Computed values

N dangling-bond site backed by two Si with F added, close to the Si3N4/polar-GaN interfaces, 5.4 Å into the amorphous Si3N4 from interface 1, the Ga face, (0001), of GaN against Si3N4 by TASK (remark: one site in one model; one charge is only metastable; the glass itself may hold the carrier; a lower structure may be missing; the passivant doesn't stay bonded at the defect; the defect moves or rebonds away from this site; a nearby site is lower; a lower state of another sort isn't counted; the same calculation in HSE06 missed its lab check) -> thermodynamic charge-state transition energy (0/-1) from the valence band top of GaN -0.35 eV
F on N's site with added H near the interface of SiO2 on the polar faces of GaN, 3.2 Å into the GaN from interface 1, the Ga face, (0001), of GaN against SiO2 by r²SCAN (remark: one site in one model; one charge is only metastable; its depth differs with its charge; the same calculation in HSE06 missed its lab check) -> thermodynamic charge-state transition energy (+2/+1) from the valence band top of GaN -0.39 eV